Calculated properties

formula	space group	functional	largest spin moment within a sphere [μB]
intermetallic Ti<sub>8</sub>NiBi<sub>2</sub>	C2/m	r2SCAN meta-GGA	0.80